DFT results

| Formula | Space group | Method | Volumetric mass density [g/cm^3] | Energy relative to the most stable decomposition products [meV/atom] |
|---|---|---|---|---|
| rhombohedral Mg₂MnWO₆ | R3, #146 | r2SCAN+U | 5.86 | 17 |